DFT results

When Ca6N3I2Br (P-3m1) is calculated with r2SCAN meta-GGA, the CBM effective mass is 0.61 m_0.
When Zr10Al3Sb3 (P-62m) is calculated with r2SCAN meta-GGA, the ε″ (interband, 3 eV) is 11 and the ε″ (interband, 5 eV) is 10.
When strontium silver germanide (Sr$_2$AgGe) (#11) is calculated with r2SCAN meta-GGA, the L* (CIELAB colour) is 75, the redness (a*) is 3, the b* coordinate in CIELAB colour space is 6 and the C* value in CIELAB color space is 7.
When barium copper iron fluoride (Ba$_2$Cu$_2$FeF$_{12}$) (#2) is calculated with r2SCAN+U, the dE_g/dP is -2.4 meV/GPa, the computed dE_g/d ln V is 0.15 eV, the computed logarithmic volume derivative of the minimum direct bandgap is 0.14 eV, the logarithmic volume derivative of the magnetic moment is -0.01 and the bulk modulus −V(∂P/∂V) is 63.8 GPa.
We ran r2SCAN meta-GGA on rubidium osmium fluoride (Rb$_2$OsF$_6$) (#164) and found that its net magnetization is 0.00 μ_B/atom.
We ran r2SCAN meta-GGA on the Ba-Mg-In compound Ba$_2$Mg$_5$In$_3$ (#115) and found that its spectral width of the hyperbolic regime is 0.00 eV and its mean interband ε″ (800–2500 nm) is 22.
When yttrium copper tin telluride (YCuSnTe$_3$) (#63) is calculated with r2SCAN+rVV10, the energy above the hull (EAH) is 49 meV per atom, the cohesive energy (E$_{coh}$) is 4.01 eV per atom, the mass per unit volume is 6.44 g/cm^3 and the ΔH$_f$ (incl. SOC) is -0.755 eV per atom.
When the Mg-Ta-Pt compound MgTa$_2$Pt$_9$ (#123) is calculated with r2SCAN meta-GGA, the ΔH$_f$ is -0.75 eV per atom.